Computed values

r2SCAN+rVV10 predicts that a magnesium interstitial in Al₄AsSb₃ in P4̄3m (an ordered alloy) (remark: the guest may have taken a host atom's site) has a Bader charge of the Mg atom (defect charge 0) of 1.55 e.
HSE06 gives Sn on Bi's site in BiSbTe3 in P2/m (an ordered alloy) (remark: this method missed its lab check) a highest stable charge of 0.00 e and a lowest stable charge of -1 e.
DD-PBE0 on HSE06 geometries gives a pair made of aluminum-site scandium and aluminum-site zirconium in wurtzite aluminum nitride in P6₃mc (charge 0, spin 1/2, about C1 symmetry, nucleus: Sc with 4 N at 2.05 to 2.10 Å, part of the defect, 3.02 Å from the atom with the most spin) (remark: transition-metal guests' couplings missed their lab check; the orbital term is left out, and may be large) an isotropic ⁴⁵Sc hyperfine coupling a of 14.7 MHz and an axial ⁴⁵Sc hyperfine coupling b (A∥ = a + 2b) of 29.1 MHz.
rev-vdW-DF2 gives Ir(C2H4)2Cp adsorbed on Ir(211) precovered with 7.7 NH per nm² (1.82 nm² cell) a shortest bond from adsorbate Ir to surface Ir of 2.57 Å, a shortest bond from adsorbate C to surface Ir of 2.13 Å, a longest Ir-C bond length within the adsorbate of 2.21 Å and a longest C-C bond length within the adsorbate of 1.52 Å.